We ran r2SCAN meta-GGA on Fe3Ge (Pm-3n) and found that its enthalpy of formation is -0.07 eV per atom.